First-principles data

hexagonal TaB2 was studied in PBE, where its DOS within ~0.4 eV of E_F equals 0.326 states/eV per atom.
Within LDA (VWN), trigonal LiMg [No. 164] (2 + 2 superlattice) is found to have a DOS within ~0.4 eV of E_F of 0.466 states/eV per atom.
monoclinic PdNiGeSi [No. 6] was studied in r²SCAN, where its DOS within ~0.4 eV of E_F equals 0.263 states/eV per atom.
CoNiGe4 [P4/mmm] was studied in r²SCAN, where its DOS within ~0.4 eV of E_F equals 0.337 states/eV per atom.
orthorhombic Cu2RhNiAl4 [No. 25] was studied in SCAN, where its DOS within ~0.4 eV of E_F equals 0.304 states/eV per atom.
Within PBE, Ti2W2CN [Imm2] is found to have a DOS within ~0.4 eV of E_F of 0.711 states/eV per atom.
Within r²SCAN, hexagonal Ta2MoWN4 [No. 187] (2 + 2 superlattice) is found to have a DOS within ~0.4 eV of E_F of 0.395 states/eV per atom.
Within PBEsol, orthorhombic Ti2NbVSi3Pd [No. 25] (1 + 1 superlattice) is found to have a DOS within ~0.4 eV of E_F of 0.676 states/eV per atom.
orthorhombic Ta2SiGe [No. 25] was studied in PW91+SOC, where its DOS within ~0.4 eV of E_F equals 0.394 states/eV per atom.
orthorhombic HfZr3C2N2 [No. 65] (1 + 1 superlattice) was studied in BLYP, where its DOS within ~0.4 eV of E_F equals 0.257 states/eV per atom.
tetragonal RhPt [No. 123] (1 + 1 superlattice) was studied in LDA, where its DOS within ~0.4 eV of E_F equals 1.540 states/eV per atom, its isotropically averaged Drude plasma energy equals 8.828 eV, its intraband plasma energy for polarisation parallel to the basal plane equals 8.690 eV, its free-carrier plasma energy in the c direction equals 9.098 eV, its bulk resistivity × MFP, directional mean equals 3.313 10⁻¹⁶ Ω m² and its product of resistivity and electron mean free path in the ab plane equals 3.385 10⁻¹⁶ Ω m².
trigonal CoZnOTe [No. 156] was studied in LDA+U, where its DOS within ~0.4 eV of E_F equals 0.415 states/eV per atom, its spin polarization ratio near the Fermi energy equals -61.14 % and its maximum site-projected spin moment equals 2.394 Bohr magnetons.
orthorhombic NbNi3 [No. 59] was studied in PBE, where its DOS within ~0.4 eV of E_F equals 0.694 states/eV per atom.
Within PBEsol, orthorhombic Si6GeCSn4 [No. 31] (2 + 2 superlattice) is found to have a DOS within ~0.4 eV of E_F of 0.206 states/eV per atom.
Within PBEsol, Ti4GaSn [P-3m1] (2 + 2 superlattice) is found to have a DOS within ~0.4 eV of E_F of 0.954 states/eV per atom.
orthorhombic PdFeCoNi [No. 47] was studied in revPBE, where its DOS within ~0.4 eV of E_F equals 0.777 states/eV per atom, its spin polarization ratio near the Fermi energy equals -61.10 % and its maximum site-projected spin moment equals 2.961 Bohr magnetons.